Computed values

We ran PBE+D4 on the (11-20) surface of BaCa2S3 (P-3m1) (8.3 Å film) and found that its electron affinity χ is 2.10 eV.
When a (100)-oriented Br3CsSr surface (No. 62) (thickness t = 16.8 Å) is calculated with PBEsol, the ionization energy is 6.65 eV.
When PdPtSi2 (No. 31) is calculated with PBEsol, the incompressibility is 185 GPa.
We ran PBE+D3(BJ) on a (001)-oriented O6Sb2Zn surface (No. 136) (thickness t = 4.7 Å) (remark: doubtful: it includes the strain energy of another functional's geometry) and found that its surface energy per unit area is 2.08 J m-2.